Calculated properties

Task: estimate the r²SCAN result for an In atom (bonded to 5 O; 3.66 Å from the defect) at an O vacancy (charge 0; the missing O was bonded to 1 In, 1 Ga and 1 Zn; nearest metals Ga at 1.7 Å, In at 1.8 Å, Zn at 2.5 Å, Zn at 3.3 Å and Zn at 3.5 Å) in a-In–Ga–Zn–O with cation ratio In:Ga:Zn = 1:3:6 (remark: such values missed their lab check, which had only other elements; a learned potential made the glass).
Answer: nuclear quadrupole interaction constant C_Q(¹¹⁵In) 217 MHz and quadrupolar asymmetry 0.32

Task: estimate the LAK on r2SCAN geometries result for the Ia-3 phase of In2O3 with tungsten incorporated at 3.12% of its indium sites (9.5×10²⁰ dopants per cm³) (ordered neutral dopants, site CN = 6 (O neighbors), undoped-host lattice (r2SCAN), site sym. 2, w/o SOC) (remark: not checked against measurements; another form is close in energy, and other methods may prefer it).
Answer: band velocity at E_F normalised to the undoped value after correction for band folding by the dopant array 0.96, Bloch spectral weight of the unfolded band at the Fermi level E_F 96 %, W-derived fraction of the band at the Fermi level E_F 1.6 % and projected weight of the undoped band on the atom to be replaced, at the Fermi surface 1.7 %

Task: estimate the LAK on r2SCAN geometries result for SiGe:B (F-43m, [B] = 1.5×10²¹ cm⁻³, 6.25% of the Ge sublattice) (atomically ordered alloy, neutral dopants on a regular lattice, r2SCAN cell of the dopant-free crystal, SOC off) (remark: not checked against measurements).
Answer: rms hole–defect scattering matrix element of the dopant multiplied by supercell volume Ω, for q = 0.80 Å⁻¹ at 0.36 eV from the valence band maximum 24 eV Å³

Task: estimate the harmonic transition-state theory on r2SCAN+rVV10//rev-vdW-DF2 result for the reaction Mo(N(CH3)2)4(NH)* → Mo(HN(CH3)2)(N(CH3)2)3N* on Mo/N-terminated β-Mo2N(001) (remark: the same calculation in rev-vdW-DF2 missed its lab check on barriers).
Answer: log10 k_fwd (s⁻¹) at 200 °C -0.8, log10 k_fwd (s⁻¹) at 300 °C 1.6, log10 k_fwd (s⁻¹) at 400 °C 3.2 and lg(k_rev/s⁻¹) at 300 °C 5.6

Task: estimate the TASK on r2SCAN+rVV10 geometries result for 2H-MoS2:Ta (P63/mmc, [Ta] = 7.7×10²⁰ cm⁻³, 4.17% of Mo sites) (bulk layered structure, periodically repeated neutral impurities, r2SCAN+rVV10 lattice of the pure host, spin-orbit coupling not included) (remark: the same calculation in HSE06 missed its lab check).
Answer: optical hole mass with E_F shifted rigidly in the undoped host bands to give the same hole count 0.821 mₑ and unscreened intraband plasma energy ħω_p of the dopant-free host with the Fermi level rigidly shifted to the same hole density 1.14 eV

Task: estimate the RPBE on r2SCAN geometries result for ruthenium interstitial migration in hexagonal TaSi2 (No. 180) (remark: not checked against measurements).
Answer: diffusion barrier along [100] 2.02 eV, 3D migration barrier 2.15 eV and highest saddle-point energy along the Ru diffusion path relative to bulk Ru 4.56 eV

Q: What does HSE06 give for As on Se's site in free-standing monolayer 1T-ZrSe2 (remark: depends on the cell's size; not checked against measurements)?
A: The E_form of the neutral defect relative to elemental solid As and solid Se is 2.54 eV.

Task: estimate the r2SCAN+rVV10 result for one NO molecule in Si36N22C28H54 model of a-SiCN:H at 39 at% H (lowest-energy site in one cell, centered 2.8 Å from the nearest atom of the pristine glass, shortest contact N–H 2.51 Å) (remark: not checked against measurements; the glass is a bond-switching model; the search can miss sites where the gas takes an electron or reacts).
Answer: solution energy E_sol (gas-phase reference, negative = bound) -0.36 eV and solution-energy zero-point correction ΔE_ZPE 0.02 eV

Q: What does rev-vdW-DF2 give for the reaction Ni(iPr-amd)* → Ni* + iPr-amd* on Si-terminated NiSi2(111) (iPr-amd: N,N'-diisopropylacetamidinate) (remark: the surface itself rearranges; the barrier may be too low, as DFT didn't follow the whole path)?
A: The Ni-N bond length in the transition state (breaking bond) is 2.99 angstrom, the absolute value of the transition-state imaginary frequency, frozen slab is 12 cm-1, the net Bader charge of the adsorbate at the transition state is -1.06 e and the ZPE(TS) − ZPE(reactant state) is -0.05 eV.

Task: estimate the ωB97M-V//ωB97X-D3(BJ) result for the gas-phase dissociation Ir(hfac)(C2H4) → Ir(hfac) + C2H4 (hfac: hexafluoroacetylacetonato) (remark: not checked against measurements).
Answer: BDE at 0 K 2.46 eV

Q: What does HSE06 ΔSCF on r2SCAN geometries give for the hydrogen-vacancy pair (H_i–V_O) in monoclinic InGaZnO4 (No. 10) (Ga and Zn ordered in rows, charge +1, on the O site with 2 Ga at 1.88 to 2.15 Å and 2 Zn at 1.97 Å, atom: Zn with 4 O at 1.96 to 2.20 Å, 2.0 Å from the defect) (remark: such values missed their lab check, which had only other elements)?
A: The Zn 2p binding energy shift with respect to the pristine bulk is 0.89 eV.

Task: estimate the rev-vdW-DF2 on r2SCAN+rVV10 geometries result for Cu adatom on free-standing 1H-MoS2 monolayer with a θ = 21.8° 5-7 tilt GB featuring Mo-Mo bonds (remark: the same calculation in r2SCAN+rVV10 missed its lab check).
Answer: −ΔE_ads at the most stable site, relative to the free atom 3.29 eV, transition-state energy for penetration relative to the free atom -2.15 eV, lowest-energy-site energy with respect to an adatom on the pristine monolayer -1.93 eV and transition-state energy for passing through the sheet, relative to an adatom on the pristine sheet -0.79 eV

Task: estimate the ωB97M-V/SMD//B3LYP-D4 result for the third transition state in the aqueous cleavage of the Ge-Ge bond of GeH3-GeH3 (a cluster model of germanium) by F⁻ (3 further explicit waters, etchant at 1 mol/L, direct path with no adduct; at this point: H transfer).
Answer: charge of the central Ge in Knizia's intrinsic atomic orbital scheme 0.82 e and charge of the departing Ge atom in the intrinsic atomic orbital basis -0.08 e

Q: What does TASK give for substitutional silicon (Si_Zn) near the interface in an amorphous HfO2-on-InGaZn4O7 stack, both layers amorphous (distance from interface 1 into the amorphous InGaZn4O7: 2.3 Å) (remark: one site in one model; shallow levels aren't counted)?
A: The stable defect charge from VBM to CBM of amorphous InGaZn4O7 is 2 e.

Q: What does HSE06 give for polar o-Hf0.75Zr0.25O2 with 6.25% of the cations replaced by Ga and 1.56% of the O sites left vacant as compensation (zero pressure, one Hf23Zr7Ga2O63 SQS) (remark: not checked against measurements)?
A: The lattice parameter a is 5.252 angstrom, the cell parameter b is 5.027 angstrom and the c-axis lattice parameter is 5.062 angstrom.

Task: estimate the r²SCAN result for H interstitial near the amorphous HfO2/amorphous InGaZnO4 interface (amorphous InGaZnO4 layer, 1.0 Å away from interface 1, bonded to 1 oxygen when the charge is +1, and to 1 indium and 1 zinc when it is -1) (remark: one site in one model; shallow levels aren't counted).
Answer: stable defect charge from VBM to CBM of amorphous InGaZnO4 1 e

Q: What does transition-state theory on r2SCAN+rVV10 give for MoCl5 adsorbed on a full inhibitor layer of butanethiol (bound by BuSH + OH* → C4H9S* + H2O; 5.7 per nm²) on (0001) surface of wurtzite CoO bearing 5.7 bridging OH groups per square nanometre, representing cobalt native oxide (A = 1.40 nm² per cell) (remark: not checked against measurements; with estimated vibrations)?
A: The activation energy of non-dissociative desorption at 400 °C (Arrhenius) is 0.60 eV, the log10(A_des / s⁻¹) for molecular desorption at 400 °C is 16.5, the decadic logarithm of the molecular desorption rate constant in s⁻¹ at 250 °C is 10.7, the decadic logarithm of the molecular desorption rate constant in s⁻¹ at 400 °C is 12.1 and the decadic logarithm of the molecular desorption rate constant in s⁻¹ at 550 °C is 12.9.

Q: What does ωB97M-V//ωB97X-D3(BJ) give for the gas-phase dissociation Co(MeCp)H⁻ → Co(MeCp) + H⁻ (remark: not checked against measurements)?
A: The ΔE_diss(0 K) is 3.29 eV.

Task: estimate the r²SCAN result for an interstitial nitrogen atom (N_i) in cubic NiAl (No. 221) (N at its preferred site, with 2 Ni and 4 Al in its coordination shell).
Answer: energy quantum of the softest of the three localised nitrogen vibrations with the host held fixed 54 meV, ħω_2 of N in the frozen host (ω_1 ≤ ω_2 ≤ ω_3) 54 meV and energy of the highest of the three local vibrational modes of N in a frozen host lattice 92 meV

Q: What does r2SCAN+rVV10 give for the reaction O-H* + Ru(tmm)(CO)3 → O-Ru(CO)3(tmm·H)* (Ru(tmm)(CO)3 = tricarbonyl(trimethylenemethane)ruthenium) at a full inhibitor layer of trimethoxy(propyl)silane (bound by Si(nPr)(OMe)3 + H* → SiC5H13O2* + CH4O; 2.5 per nm²), less one molecule per cell, on a-HfO2 with a surface OH coverage of 6.7 per nm² (A = 1.19 nm² per cell) (remark: one patch of a glass that a learned potential made)?
A: The reacting H···C separation at the transition state is 1.35 angstrom, the reacting Ru···O separation at the transition state is 2.09 angstrom, the reacting O···H separation at the transition state is 1.26 angstrom and the reacting Ru···C separation at the transition state is 3.23 angstrom.

Task: estimate the HSE06 ΔSCF on r2SCAN+rVV10 geometries result for an Al atom (in CH3Al; bonded to C, and to 3 O of the surface) of the adsorbed product of the step O-H* + O-AlMe2* → (O)2AlMe* + CH4 (earlier: AlMe3 monomer binds at O-H and loses Me as CH4) on hydroxylated α-Al2O3(0001), with 15.3 bridging OH per nm² (coverage 0.73 per nm²) (remark: not checked against measurements; the product may have lower forms).
Answer: Al 2p3/2 core-level shift vs. Al bonded to 3 C in gas-phase Al(CH3)3 -1.98 eV

Task: estimate the DD-RSH-CAM result for a zirconium-on-aluminum substitution (ZrAl) in monoclinic YAl3N4 (No. 8) (alloy with ordered site occupancy, 2a crystallographic site with 4 adjacent nitrogen atoms, 1.95 Å away on average) (remark: this method missed its lab check on levels).
Answer: emission linewidth at 300 K for hole capture by the 0 charge state 0.62 eV

Q: What does PBEsol give for F in an interstitial site at an edge ⟨a⟩ dislocation on the prismatic plane of hexagonal Ru (No. 194) (slip vector 1/3⟨11-20⟩, slip plane (1-100), dislocation line parallel to [0001], linear defect density 1 per 8.5 Å) (remark: the same calculation in r2SCAN missed its lab check in other metals)?
A: The segregation energy to the dislocation, sign chosen so that positive means attraction is 3.80 eV.

Task: estimate the r²SCAN result for the Σ7 (321)[-111] symmetric tilt grain boundary in bcc Nb.
Answer: largest cavity radius, center to nearest nucleus 2.04 angstrom

Q: What does transition-state theory on HSE06-D3(BJ)//r2SCAN+rVV10 give for the etch step (*Si)SiHCl2 + HCl(g) → *SiH + SiHCl3(g) (HCl breaking the last Si-Si back bond) on slab of Si(111) whose top-layer atoms are each capped with one H (simulation cell of 1.15 nm²) (remark: r2SCAN+rVV10 missed its lab check on barriers)?
A: The common logarithm of the rate in s⁻¹ per empty site for crossing the barrier from the gas at 1 Torr and 25 °C is -21.1, the common logarithm of the rate in s⁻¹ per empty site for crossing the barrier from the gas at 1 Torr and 250 °C is -11.0, the common logarithm of the rate in s⁻¹ per empty site for crossing the barrier from the gas at 1 Torr and 600 °C is -5.4, the log10 of the forward rate constant (s⁻¹) at 25 °C, starting from the adsorbed reactant is -15.8 and the log10 of the forward rate constant (s⁻¹) at 250 °C, starting from the adsorbed reactant is -4.2.

Task: estimate the ωB97M-V//ωB97X-D3(BJ) result for the metathesis reaction SnCl4 + AlH(CH3)2 → SnHCl3 + Al(CH3)2Cl in the gas phase (remark: not checked against measurements).
Answer: enthalpy of reaction at 298 K -104.9 kJ/mol, molar Gibbs energy change on reaction at 100 °C and a pressure of 1 bar -109.7 kJ/mol, molar Gibbs energy change on reaction at 200 °C and a pressure of 1 bar -111.2 kJ/mol, molar Gibbs energy change on reaction at 300 °C and a pressure of 1 bar -112.7 kJ/mol and molar Gibbs energy change on reaction at 400 °C and a pressure of 1 bar -114.3 kJ/mol

Task: estimate the HSE06 on r2SCAN geometries result for an O atom (bonded to 3 Ga; 3.12 Å from the defect) at an O vacancy holding two H (charge 0; as two H on metals; the missing O was bonded to 3 Ga; nearest metals Ga at 1.6 Å, Ga at 2.0 Å, Ga at 2.1 Å, Ga at 3.5 Å and Ga at 3.5 Å) in a-GaZnO (Ga:Zn = 5:1) (remark: such values missed their lab check; a learned potential made the glass).
Answer: ¹⁷O quadrupolar coupling constant C_Q 5.50 MHz

Q: What does ωB97M(2)//PBE0-D3(BJ) give for the gas-phase reaction Hf(OtBu)4 + NH3 → Hf(NH2)(OtBu)3 + tBuOH (remark: not checked against measurements)?
A: The reaction enthalpy at 298 K is 81.0 kJ/mol.

Task: estimate the r2SCAN+rVV10 result for adsorbed SiCl4 on clean TaC(100) (not dissociated, surface concentration 0.78E14 cm-2).
Answer: net charge of the adsorbed species by Bader partitioning -0.30 e and adsorption-induced work function change 0.48 eV

Task: estimate the PBE0-D3(BJ) result for gaseous Hf(NHMe)(OMe)3.
Answer: total dipole moment 0.32 D, E(HOMO) -6.23 eV, calculated HOMO-LUMO energy gap 5.92 eV, E_ZPVE 464.5 kJ/mol, standard absolute molar entropy, 298 K 552 J/(mol K) and calculated harmonic wavenumber of the strongest IR absorption band 1225 cm-1

Q: What does r²SCAN give for the Σ5 (001) twist grain boundary in diamond-cubic C (remark: from thin grains and few k-points, so it can be tenths of an eV off)?
A: The E_HOMO − E_VBM,bulk is -0.40 eV and the E_LUL − E_CBM,bulk is -0.58 eV.

Task: estimate the r2SCAN on HSE06 geometries result for the hydrogen-magnesium pair (H_i–Mg_Ga) in monoclinic Ga2O3 (charge +1, spin 1/2, on the Ga site with 6 O at a mean 2.00 Å, about C1 symmetry, nucleus: O with 3 Ga at 1.84 to 1.97 Å, 3.04 Å from the atom with the most spin).
Answer: ¹⁷O quadrupole coupling constant 4.17 MHz and Voronoi spin population of the atom 0.041 electrons